compound  space group  case  method  remark  result
Zr3SiN  Cmcm  (011) surface  DFT-r2SCAN  -  work function 3.6 eV
YBi11W4Te4O42  P1  -  r²SCAN+U  -  density 8.67 g/cm³
VIrO4  Cmmm, orthorhombic  -  DFT-r2SCAN  -  density 8.30 g/cm³; energy above competing phases 42 meV/atom; cohesive energy 5.62 eV/atom; states at Fermi level 0.49 per eV per atom
La(SeO3)F  P21/c  -  DFT-r2SCAN  -  shear modulus 26 GPa; Young's modulus 69 GPa
AuAsS2  R-3, rhombohedral  face: (1 0 1)  r²SCAN+rVV10  -  mean surface energy of the equilibrium shape 0.30 J/m²; share of the equilibrium shape on its main form of face 50 %; flatness of the equilibrium shape 1.23; elongation of the equilibrium shape 1; sphericity of the equilibrium shape 0.93; formation energy of a 5 nm particle 0.030 eV per atom
AlAcP2  Pnma, orthorhombic  -  DFT-r2SCAN  -  net magnetic moment 0.0 μB per atom
ThGeO  Cmcm, orthorhombic  -  DFT-r2SCAN  -  energy above competing phases -2 meV/atom; states at Fermi level 0.16 per eV per atom
Sn5SrAs4  P2/m, monoclinic  -  DFT-r2SCAN  -  density 6.04 g/cm³; energy above competing phases 26 meV/atom; cohesive energy 3.28 eV/atom; states at Fermi level 0.11 per eV per atom
Y3LaGe3  R3c, rhombohedral  -  DFT-r2SCAN  -  shear modulus 40 GPa; Young's modulus 99 GPa
AlSr2BaO4F  I4/mcm, tetragonal  -  DFT-r2SCAN  -  formation energy -3.4 eV per atom
NiCd2  I4/mcm  -  DFT-PBEsol  -  volume 17 Å³ per atom
VAgP2S6  P2/c, monoclinic  -  r²SCAN+rVV10  -  net magnetic moment 0.0 μB per atom
Al7Gd7CaSiO24  P1, triclinic  -  DFT-r2SCAN  the magnetic order is undecided  largest atomic moment 6.87 μB; magnetisation 0.20 T; lead of parallel spins over the best other order -2 meV per magnetic atom
Ga4ZnCo2Ge (111) surface  P2, monoclinic  -  DFT-r2SCAN  -  adsorption energy of whole H2 in r2SCAN -0.65 eV
yttrium oxycarbonate  Cmcm, orthorhombic  -  DFT-r2SCAN  -  formation energy -3.1 eV per atom
Si2C3N6  R-3c, rhombohedral  -  DFT-HSE06  -  computed band gap 4.7 eV